## Cs1 P3 Rb1 in #69
r²SCAN+rVV10 results
nearest-neighbour P–P distance: 2.15 Å
shortest Rb–P bond length: 3.46 Å
shortest Cs–P bond length: 3.71 Å

## Ag4SiP8 in I41/a
r2SCAN meta-GGA results
density of states effective mass for electrons: 0.55 m_e
300 K effective density of conduction-band states NC: 1e+19 cm^-3
spacing of the two lowest CBs: 0.37 eV
effective mass of a hole (m*h): 0.79 m_e
hole DOS mass mdh: 3.5 m_e
effective valence band density of states (300 K): 1.6e+20 cm^-3

## Bi2 N2 Se3 in #2
r²SCAN+rVV10 results
Se 4p PDOS per atom integrated over occupied states: 4.5
centre of gravity of the occupied Se 4p states with respect to the top of the valence band: -2.02 eV

## K3 S11 Ta2 in #15
r²SCAN+rVV10 shifted to the HSE06 gap results
long-wavelength index of refraction: 2.27
electronic contribution to the dielectric constant: 5.16
RI at 589 nm: 2.43
birefringence in the long-wavelength limit: 0.111
589 nm birefringence: 0.161
absorption threshold for vertical transitions at α = 1 μm⁻¹: 2.63 eV

## Cs3 Cu1 F9 Hg2 in #12
r²SCAN+U results
ΔE_hull: 13 meV per atom
density: 6.46 g cm⁻³
ΔHf (incl. SOC): -2.259 eV/atom

## Rh2Zn3Sn2 in P63/mmc
r2SCAN meta-GGA results
unscreened free-carrier plasma energy ħω_p: 5.50 eV
minimum Drude plasma frequency over polarization directions: 4.20 eV
lowest plasmon energy ħω_pl: 14.45 eV
percentage of solar radiation absorbed by an opaque slab: 37 %
visible light transmission (VLT) through a 10 nm film: 34 %
hyperbolic bandwidth: 0.00 eV

## Au1 Zr2 in #139
r2SCAN meta-GGA results
interband ε2 at 0.5 eV: 52
interband ε2 at 0.75 eV: 52
interband ε2 at 1 eV: 30
interband ε2 at 1.25 eV: 27
interband ε2 at 1.5 eV: 33
interband ε2 at 2 eV: 26

## Br4 I2 Pd1 Tl2 in #12
r²SCAN+SOC results
Eg (r2SCAN+SOC): 0.28 eV